DFT results

Task: estimate the PBEsol on HSE06 geometries result for the Ti-H pair (Ti$_{\mathrm{Hf}}$–H$_{\mathrm{i}}$) in ferroelectric orthorhombic HfO$_2$ (charge -3, spin 1, about C1 symmetry, nucleus: Ti with 7 O at 2.18 to 2.41 Å, part of the defect and with the most spin) (remark: the electron may be partly the host's own).
Answer: integrated spin magnetization in the atom's Voronoi volume 1.486 electrons